| formula | space group | case | functional | remark | result |
|---|---|---|---|---|---|
| c-boron nitride | - | hydrogen–magnesium defect pair (Hᵢ–Mg_B), charge 0, nearly C3v symmetry, local vibrational mode: the only one, mainly a stretch of N-H | HSE06 at r2SCAN's lattice | - | ν_harm 3596 cm^-1 |
| HfN | Fm-3m | Sb on N's site | r2SCAN | not checked against measurements | solution energy of Sb relative to bulk Sb and N₂ 10.39 eV |
| gaseous BO | - | name: boron monoxide | binary-encounter-Bethe (BEB) theory on G0W0 levels//ωB97X-D3(BJ) | this method missed its lab check | peak electron-impact total ionization cross section (TICS) 3.21 Å² |
| C at an interstitial site near the interface between (112̄0)-oriented 4H-SiC and its SiO₂ overlayer | - | in a-SiO₂, 4.6 Å from interface 2, bonded to 1 O + 1 Si for q = +2 and 1 O + 2 Si for q = -2 | HSE06 | one site in one model | net spin polarization N↑ − N↓ in charge state -1 1 Bohr magnetons; nearest-neighbor distance of the C atom, to O, charge state -1 1.355 angstrom; q_IAO(C), charge state -1 -0.47 e; largest Hirshfeld-projected spin on any one atom, an C atom, charge state -1 0.58 Bohr magnetons |
| monoclinic hafnium oxide | P2₁/c | zirconium–calcium defect pair (ZrHf–CaHf), charge -1, spin 1/2, about C1 symmetry, nucleus: Zr with 7 O at 1.95 to 2.30 Å, part of the defect, 3.83 Å from the atom with the most spin | r2SCAN on HSE06 geometries | this charge is never the stable one; the sign means little, as η is near 1 | e²qQ/h (⁹¹Zr) -31.8 MHz |
| the reaction Si3H8* → SiH3SiH2SiH2* + H* on Ru/Si-terminated CsCl-type RuSi(110) precovered with 14.4 Si per nm² | - | 0.97 nm² cell | harmonic transition-state theory on r2SCAN+rVV10//rev-vdW-DF2 | the same calculation in rev-vdW-DF2 missed its lab check on clean surfaces' barriers; the surface itself rearranges | log10(k_rev/s⁻¹) at 300 °C, per site at unit coverages 3.5 |
| Nb | Im-3m | Ru on Nb's site at the 1/2⟨111⟩ 71° mixed dislocation, Burgers vector 1/2⟨111⟩, line along ⟨111⟩, glide plane (110), one defect per 8.5 Å of line | PBEsol | the same calculation in r2SCAN missed its lab check in other metals | defect–dislocation interaction energy, with attraction counted as positive 0.15 eV |
| β-Si3N4(0001) with 6.0 NH2 and 6.0 NH per nm² | - | band of the antisymmetric N-H stretch of NH2 bonded to Si (one mode per cell) at the reacting site after the step N-H* + Hf(NMe2)4 → N-Hf(NMe2)3* + HNMe2, 1.5 nm² cell | r2SCAN+rVV10 | such values missed their lab check in r2SCAN+rVV10; the product may have lower forms | ν̃_harm 3571 cm^-1; anharmonic frequency (Morse estimate) 3412 cm^-1; harmonic freq. (deuterated, H → D) 2630 cm^-1 |
| a-GaZnO (Ga:Zn = 1:2) | - | Zn atom (bonded to 4 O; to 5 O without the defect; 3.98 Å from the defect) at an O vacancy holding two H (charge 0; as two H on metals; the missing O was bonded to 1 Ga and 3 Zn; nearest metals Zn at 2.0 Å, Ga at 2.2 Å, Zn at 2.3 Å, Zn at 2.3 Å and Ga at 3.3 Å) | r2SCAN | such values missed their lab check; a learned potential made the glass | ⁶⁷Zn quadrupole coupling constant (C_Q) 18.6 MHz; asymmetry parameter of the nuclear quadrupole interaction 0.50 |
| conversion of adsorbed (CH₃)₃CNH₂ to adsorbed CH₃C(CH₂)(CH₃)NH₂ plus adsorbed hydrogen on Rh(111) covered beforehand by 1.3 hfac per nm² | - | 1.57 nm² cell, hfac: hexafluoroacetylacetonate | r2SCAN+rVV10//rev-vdW-DF2 | the same calculation in rev-vdW-DF2 missed its lab check on clean surfaces' barriers; the slab's lower magnetic state isn't used | E_TS − E_IS, with the adsorbed reactant as initial state 0.64 eV |
| the reaction Al(CH3)2Cl2* → Al(CH3)2Cl* + Cl* on Al-terminated D023-ZrAl3(110) | - | - | harmonic transition-state theory on RPBE//rev-vdW-DF2 | - | log10 k_f(200 °C) in s⁻¹ 6.1; log10 k_f(300 °C) in s⁻¹ 7.2; log10 k_f(400 °C) in s⁻¹ 8.0; log10(k_rev/s⁻¹) at 300 °C, per site at unit coverages 6.6 |
| disilicon dinitride oxide (Si₂N₂O) | - | N PKA, sinoite, lattice axes ordered c < b < a, site with 3 bonds to Si, 200-atom cell, 0 K, primary knock-on directed roughly 3° off [010], 26° from the nearest bond direction, line passing 0.6 Å from the N atom 2.8 Å ahead, single MD trajectory, recoil energy 27.1 eV | r2SCAN molecular dynamics | - | ΔE_pot at 26.37 fs (relative to the pristine crystal) 15.04 eV; ΔE_pot at 39.17 fs (relative to the pristine crystal) 20.68 eV; ΔE_pot at 59.35 fs (relative to the pristine crystal) 20.18 eV; ΔE_pot at 87.25 fs (relative to the pristine crystal) 18.88 eV; ΔE_pot at 131.74 fs (relative to the pristine crystal) 16.53 eV; ΔE_pot at 195.11 fs (relative to the pristine crystal) 15.44 eV |
| the reaction SiClOCH(CH3)2* → SiOCH(CH3)2* + Cl* on Si/Ti-terminated Ti5Si3(0001) | - | - | optB88-vdW//rev-vdW-DF2 | not checked against measurements; the program warned about an electronic state | surface reaction energy ΔE, each adsorbate in its own cell -0.75 eV |
| amorphous In-Ga oxide (In:Ga = 1:5) | - | O atom (neighbours Ga at 1.89 Å (which has 4 O), Ga at 1.92 Å (4 O), Ga at 1.94 Å (4 O)), defect-free, quenched sample 4 | HSE06 ΔSCF on r2SCAN geometries | not checked against measurements; a learned potential made the glass | XPS chemical shift ΔE_b of the O 1s level relative to its mean in the defect-free film 0.98 eV |
| Al_Hf in a-HfO₂ between ruthenium electrodes with (0001) surfaces | - | interface #1, 5.5 Å from the electrode's outermost atomic layer, in amorphous HfO₂, CN = 8 (O), 10.5×10¹³/cm² | LAK | one site in one model; includes a wider rearrangement of the stack; far spins add noise; not checked against measurements | formation energy at the Fermi level of the electrode, with fcc Al and hcp Hf as reservoirs 1.72 eV |
| NH₂/NH₃-terminated GaN(0001) (3:1, one ligand on every top Ga) after HCl adsorption at 3.8 nm⁻² | - | 1.05 nm² slab cell | HSE06//r2SCAN+rVV10 | a rebuilt layer, which a real surface needn't reach; the polar slab has an unscreened field | shift of the vacuum level from the unmodified surface, relative to the potential deep in the slab 1.39 eV |
| hafnium silicate (HfSiO₄) | I4₁/amd | lanthanum-on-hafnium substitution (LaHf), defect charge 0, electron spin 1/2, point symmetry ~C1 | HSE06 | the defect's images may have set the spin's place | total hafnium spin population -0.02 electrons; total lanthanum spin population 0.00 electrons; total oxygen spin population 1.03 electrons; total silicon spin population -0.01 electrons |
| Ti(C₆H₆)₂(ads) on C54-TiSi₂(111) (Si-term., 5.5 I/nm² preadsorbed) | - | slab cell with a surface area of 1.82 nm² | r2SCAN+rVV10//rev-vdW-DF2 | the same calculation in rev-vdW-DF2 missed its lab check on clean surfaces; it binds differently on the clean surface | shift in adsorption energy vs. the clean surface (positive if weaker) -0.34 eV |
| O interstitial near the amorphous Al₂O₃/amorphous In₃GaZn₂O₈ interface | - | interface 2, 1.4 Å into a-Al₂O₃, bonds to 1 Al + 2 O (q = +2) and to 3 Al + 1 In (q = -2) | HSE06 | one site in one model; one charge is only metastable; the glass itself may hold the carrier; this method missed its lab check | ε(+2/+1) − E_VBM, a-In₃GaZn₂O₈ -0.06 eV; energy from the +2/+1 transition level up to the amorphous In₃GaZn₂O₈ CBM 2.32 eV; ε(+2/+1) − E_VBM, a-Al₂O₃ 0.39 eV; energy from the +2/+1 transition level up to the amorphous Al₂O₃ CBM 5.05 eV |
| free-standing (001) slab of monoclinic (P21/c) Hf₀.₅Zr₀.₅O₂ with 6 cation layers | - | alternate Hf and Zr planes, 2×1 cell, no passivation, 2 Sc for Hf and 1 V_O per 53 Å² of cell area, dopants just beneath the outermost cation layer of the face with the lower vacuum level before doping | r2SCAN+rVV10 | not checked against measurements | mean effective coordination number (ECoN) of Sc 5.6; mean scandium bond length ⟨d⟩ 2.106 angstrom; average atoms-in-molecules (AIM) charge on scandium 2.09 e; shortest interatomic distance d(Sc–Sc) 3.39 angstrom; shortest Sc–V_O distance 2.24 angstrom; mean Δ(bond vector) far from dopants 0.04 angstrom |
| bare Ir(111) | - | band of the wag of CH2 bonded to two C (2 modes per cell) at the reacting site after the step Ru(EtCp)2 → C14H17Ru* + H* (Ru(EtCp)2 dissociates at a C-H bond of an ethyl's CH3), 1.0 nm² cell | r2SCAN+rVV10 | not checked against measurements; the product may have lower forms | infrared band strength per cell for out-of-plane polarisation 0.5 km/mol |
| the reaction Co(CH2CHCH2)(CO)3* → Co(CH2CHCH)(CO)3* + H* on Si-terminated CoSi2(111) precovered with 8.1 H per nm² | - | 1.49 nm² cell | harmonic transition-state theory on optB88-vdW//rev-vdW-DF2 | the same calculation in rev-vdW-DF2 missed its lab check on clean surfaces' barriers; the layer has a lower arrangement that the search missed; the barrier may be far too high, as the path may not begin at the reactant's lowest pose; may be too fast, as any rise to the separated fragments isn't counted | log10 k_f(200 °C) in s⁻¹ 2.8; log10 k_f(300 °C) in s⁻¹ 4.8; log10 k_f(400 °C) in s⁻¹ 6.1 |
| uncoated NiAl(110) substrate | - | ordered monolayer of the carboxylic acid C8H8O2 (R-COOH → RCOO* + ½ H2, R = benzyl), packing density 4.33 molecules/nm², 2 per supercell | optB88-vdW on rev-vdW-DF2 geometries | this kind of calculation missed its lab check; such changes were mostly too negative; noisy by about 0.05 eV | Φ_coated − Φ_uncoated -1.60 eV |
| F adsorbed on clean GaAs(110), coverage 22.2 nm⁻² | - | reaction F(g) → F(surface), 1.35 nm² slab cell | rev-vdW-DF2//r2SCAN+rVV10 | r2SCAN+rVV10 missed its lab check on metals; a rebuilt layer, which a real surface needn't reach | integral reaction energy at this coverage, averaged from zero coverage -4.38 eV |